Computed values

At the LAK + Boltzmann transport with a constant mean free path level, Nb4AlC3 MAX phase (geometry optimized at the r²SCAN level) (remark: the same calculation in r2SCAN missed its lab check; so anisotropic that a polycrystal's value can lie far from the mean) shows a normal Hall coefficient at 295 K (low field along a, negative for n-type conduction) of -12.0 ×10⁻¹⁰ m³/C, a low-field ordinary RH (295 K, H ∥ c) of -3.18 ×10⁻¹⁰ m³/C and an orientation-averaged normal Hall coefficient at 295 K (low field, negative for n-type conduction) of -9.07 ×10⁻¹⁰ m³/C.
According to r²SCAN on r²SCAN+rVV10 geometries, a surface N atom (bonded to H and Si, and to Si of the adsorbate; donating an H bond to N; level with the adsorbate-free surface's top heavy atom) beside the adsorbed product of the step N-H* + SiHCl3 → N-SiHCl2* + HCl on (0001) face of beta-Si3N4 bearing 6.0 NH2 and 6.0 NH species per square nanometre (adsorption density 0.67 nm⁻²) (remark: the product may have lower forms) has a Bader atomic charge q(N) in the electronic ground state of -2.04 e and a net Bader charge of the core-ionized nitrogen atom, core-hole charge included of -1.61 e.
According to ωB97M-V//ωB97X-D3(BJ), dissociative electron attachment to gas-phase TeCl producing Te⁻ and Cl (remark: not checked against measurements) has a 0 K thermochemical limit for the reaction of 0.75 eV.
According to HSE06 (relaxed in HSE06), the Cl dopant at the O site of amorphous In-Zn-O with cation ratio In:Zn = 2:1 (relative to half a molecule each of Cl2 and O2, electron chemical potential at the CBM, O site with original nearest neighbours Zn at 2.07, 2.10 Å and In at 2.17, 2.32 Å) (remark: a learned potential made the glass; not checked against measurements; one site in one model) has an energy of formation for charge state +1 of 0.51 eV.
At the rev-vdW-DF2//r²SCAN+rVV10 level, Zr(NMe2)4 adsorbed on bare rutile SnO2(110) (molecular adsorption, coverage 0.78 nm⁻²) (remark: not checked against measurements; its spin isn't that in which it was relaxed; the gap nearly closes, so it's sensitive to the cell and method; depends on the slab's thickness) shows an energy of adsorption, negative when adsorption is favorable of -3.86 eV.
At the r2SCAN level, the 11 non-hydroxyl O atoms (those within 4 Å of the defect) at interstitial H (charge +1; as a hydroxyl; nearest metals Zn at 2.5 Å, Zn at 2.5 Å, In at 2.7 Å, In at 2.9 Å and Zn at 3.1 Å) in amorphous In-Zn-O with In:Zn = 1:2 (remark: not checked against measurements; a learned potential made the glass; includes a lasting rearrangement of the glass; without the cell's charged background, about 0.2 eV higher per unit of positive charge) shows an average initial-state O 1s BE shift vs. the same atoms in the defect-free cell of 0.15 eV.
At the PW6B95-D3(BJ)//ωB97X-D3(BJ) level, the gas-phase ligand exchange Mo(CH2CHCH2)Cp(CO)2 + Si2H6 → MoHCp(CO)2 + CH2CHCH2SiH2SiH3 (remark: not checked against measurements) shows a heat of reaction ΔH at 298 K of 150.4 kJ mol⁻¹.
At the LDA level, calcium- and hafnium-codoped wurtzite AlN, with 25% and 25% of cation sites occupied, respectively (σ = 0, Al24Ca12Hf12N48 SQS (one configuration), homogeneous P reversal, wurtzite → h-BN-like → inverted wurtzite) (remark: not checked against measurements) shows a polarisation switching barrier of 61.7 meV per formula unit, a total energy change on polarization reversal with the dopant configuration frozen of -11.6 meV per formula unit and a spontaneous polarisation along c, taken as half the switched charge of 92.1 μC cm⁻².
According to r²SCAN-D4//ωB97X-D3(BJ), the dissociative attachment of a free electron to RhOF (gas phase, products RhO⁻ and F) (remark: not checked against measurements) has a 0 K thermochemical limit for the reaction of 2.62 eV.
According to r²SCAN-D4//ωB97X-D3(BJ), the gas-phase dissociative ionization e⁻ + BMe2(iPr) → BMe(iPr)⁺ + CH3 + 2 e⁻ (remark: not checked against measurements) has a 0 K thermochemical limit for the reaction of 10.01 eV.
According to HSE06 on r²SCAN+rVV10 geometries, calcium-doped HfO2, antipolar orthorhombic phase (Pbca), 3.12% of cation sites doped, 1.56% of oxygen sites vacant as compensation (in-plane lattice fixed to the polar phase's (111) plane at +2% biaxial strain, most stable orientation of this phase, one Hf31CaO63 special quasirandom structure) (remark: not checked against measurements) has a highest occupied state relative to that of the polar Pca2_1 film (anion alignment) of -0.06 eV and a lowest unoccupied level relative to that of the polar Pca21 film, aligned at the anions of 0.53 eV.
At the PBEsol level, Al replacing Sc at the coincidence heterointerface of Al3Sc(111) and the N-terminated (0001) face of WC-prototype TaN (antisite coverage of 1 per 0.87 nm², lattice matching 1:4 (surface cells), θ = 0°, ε(TaN) = -1.6%, -1.6%) (remark: not checked against measurements; an idealized interface, with no sites tried inside the TaN) shows an impurity segregation energy at the most favourable site with respect to a substitutional lattice site in bulk Al3Sc (negative = exothermic) of -0.90 eV.
At the r2SCAN level, an O atom (bonded to 3 In and 1 Zn; 2.68 Å from the defect) at an O vacancy holding two H (charge 0; as two H on metals; the missing O was bonded to 3 In and 1 Ga; nearest metals Ga at 1.9 Å, In at 2.3 Å, In at 2.6 Å, In at 2.6 Å and Ga at 3.3 Å) in a-InGaZnO (In:Ga:Zn = 2:1:2) (remark: such values missed their lab check; a learned potential made the glass) shows a ¹⁷O QCC (C_Q) of -1.84 MHz and an asymmetry parameter η of the electric field gradient tensor of 0.73.
According to HISS, Pt on the Ga site in wurtzite GaN (spin-polarized, total moment 2 μB at charge state -1 and 1 μB at charge state -2) (remark: the carrier changes its orbital on the way; such barriers missed their lab check, and real ones can be far lower) has an electron capture barrier Eb (classical, CCD, initial charge state q = -1) of 0.02 eV, a nonradiative electron capture barrier in the Marcus approximation, charge state -1 before capture of 0.02 eV and a Marcus barrier for hole capture in charge state -2 of 2.15 eV.
At the ωB97M-V//ωB97X-D3(BJ) level, the gas-phase dissociative ionization e⁻ + Si(NMe2)4 → Si(NMe2)3⁺ + NMe2 + 2 e⁻ (remark: not checked against measurements) shows a 0 K thermochemical limit for the reaction of 9.09 eV.
According to ωB97M-V/SMD//B3LYP-D4 with 12 explicit outer waters, the aqueous equilibrium [BiCl(H2O)7]²⁺ + Cl⁻ ⇌ [BiCl2(H2O)6]⁺ + H2O (remark: this method missed its lab check; the method's mean absolute error on like measurements is 1.8 log units) has a log stability constant (log₁₀ K) at 25 °C of 0.0 and a standard Gibbs free energy change for the reaction at 25 °C of -0.3 kJ mol⁻¹.